DFT results

| crystal | method | remark | reaction energy for separately adsorbed reactants and products [eV] |
|---|---|---|---|
| the reaction CH3C(O)NCH* + O* → CH3C(O)NC* + OH* on Ru(10-15) | rev-vdW-DF2 | not checked against measurements | -0.07 |